First-principles data

Calculations on the (100) ThRuSi₃ surface (I4mm) (6.3 Å thick film) with PBEsol yield a density of states within about 0.2 eV of the Fermi energy of 0.441 states/eV per atom.